| formula | system | method | remark | N(EF) in cation plane 1 [per eV per cation] | N(EF) in cation plane 2 [per eV per cation] | N(EF) in cation plane 3 [per eV per cation] | N(EF) in cation plane 4 [per eV per cation] | N(EF) in cation plane 5 [per eV per cation] | N(EF) in cation plane 6 [per eV per cation] |
|---|---|---|---|---|---|---|---|---|---|
| short-circuited TiN(111)/Hf₀.₅Zr₀.₅O₂(001)/TiN(111) capacitor with a polar Pca2_1 film and Ti-terminated electrodes | 8 cation planes thick, ordered alloy, rock-salt TiN strained to fit the film, abrupt single-domain model, polarization counted from cubic fluorite, with 1/2 O removed and 1/2 N added for each outermost cation at its top interface, polarized away from the top interface, planes counted from the interface that the polarization points away from | r2SCAN+rVV10 | not checked against measurements; the film became distorted at an interface | 0.10 | 0.0078 | 0.00074 | 0.00016 | 0.00090 | 0.013 |